First-principles data

Formula & Symmetry & Method & Debye temperature derived from elastic moduli [K] \\
\hline
Zr4As3N & Pm-3m & PET-OMAD-S (machine-learned potential) & 377.0 \\
Ca2Al3Se6 & C2/m & r2SCAN & 295.1 \\
Na2MnBr2Cl2 & Pmm2 & MACE-MPA-0 (machine-learned potential) & 201.2 \\
Ta4NbSe4 & I4/m & PET-MAD-S 1.6 (machine-learned potential) & 311.7 \\
Ca2PdAu & Cmmm & r2SCAN & 221.6 \\
Zn3CuS4 & P-43m & PET-OMAD-S (machine-learned potential) & 295.8 \\
Mg2Zn3S4O & C2 & HSE06 & 374.4 \\
HfV8Mo2W & P3m1 & PET-OMat-S (machine-learned potential) & 361.2 \\
ordered Mg0.4Zn0.6Se & I-4m2 & PBEsol & 254.0 \\
TiTa2W2Mo4 & C2/m & PBEsol & 377.0 \\
HfTiN & C2/m & PBEsol & 427.7 \\
Al2In2SbTe3 & Imm2 & PET-MAD-S 1.6 (machine-learned potential) & 246.7 \\
ordered RbGaSe1.5S0.5 & P1 & r2SCAN & 147.3 \\
Cs2SnHg2Te4 & C2/m & PBEsol & 133.6 \\
La2AsSe & P4/mmm & PBEsol & 278.2 \\
MgNi2Te3 & P6322 & MACE-MPA-0 (machine-learned potential) & 208.1 \\
ordered Mg0.75Zn0.25S0.75Te0.25 & Pm & PET-MAD-S 1.6 (machine-learned potential) & 286.5 \\
BaMgSnAs2 & Cmc21 & PBEsol & 228.7 \\
Co4Pd3Pt & Cm & EAM (force field) & 291.0 \\
SrZn3 & Pmmn & PBEsol & 251.9 \\
IrCu & C2/m & PBEsol & 344.0 \\
NiSn2 & Pnma & PBEsol & 222.6 \\
Ag4Au2Cu & Immm & PET-OMat-S (machine-learned potential) & 166.4 \\
BaPtAuBi2 & P21/m & PBEsol & 153.9 \\